DFT results

Q: What does r2SCAN give for Ni3 Ta4 in P6/mmm, No. 191?
A: The formation energy is -0.2 eV per atom.

Q: What does optPBE-vdW give for MgCd2Zn2O5 in R3m?
A: The formation energy is -1.6 eV per atom.

Q: What does r2SCAN give for Ca1 Cu1 Ge1 in P63/mmc, No. 194 (remark: doubtful: it relaxed to a cell whose proportions differ from the given one's by over 8%)?
A: The formation energy is -0.5 eV per atom.

Q: What does HSE06 give for In1 O1 Ti3 in Cmmm, No. 65 (remark: doubtful: it includes the strain energy of another functional's geometry)?
A: The formation energy is -1.1 eV per atom.

Q: What does MACE-MPA-0 (machine-learned potential) give for Co1 In1 in Pm-3m, No. 221?
A: The formation energy is 0.1 eV per atom.

Task: estimate the PBEsol result for half-Heusler ZrPdSn.
Answer: formation energy -0.8 eV per atom

Task: estimate the MACE-MPA-0 (machine-learned potential) result for Ba3 Ca5 Cd2 in P1, No. 1.
Answer: formation energy -0.1 eV per atom

Q: What does RPA@r²SCAN give for Br2 H1 K1 in R-3m, No. 166?
A: The formation energy is -1.1 eV per atom.

Q: What does PET-OMat-S (machine-learned potential) give for Cl2 Li1 Rb1 in P4/nmm, No. 129?
A: The formation energy is -2.0 eV per atom.

Q: What does HSE06 give for Al1 Mo1 N1 Si1 in P63mc, No. 186 (remark: doubtful: it includes the strain energy of another functional's geometry)?
A: The formation energy is 0.0 eV per atom.

Q: What does vdW-DF2 give for PbSnSeTe in C2/m?
A: The formation energy is -0.5 eV per atom.

Task: estimate the PET-OMat-S (machine-learned potential) result for Ge1 Li2 S1 Se2 in Cmc21, No. 36.
Answer: formation energy -0.8 eV per atom

Q: What does PET-OMAD-S+D3(BJ) (machine-learned potential) give for Ga3 Se2 Te1 in Cm, No. 8?
A: The formation energy is -0.4 eV per atom.

Task: estimate the r2SCAN result for Pb5 S1 Te4 in R3m, No. 160.
Answer: formation energy -0.4 eV per atom

Task: estimate the r2SCAN result for L21 LuAu2In.
Answer: formation energy -0.7 eV per atom

Task: estimate the r2SCAN result for GeSn3 in Cmme.
Answer: formation energy 0.1 eV per atom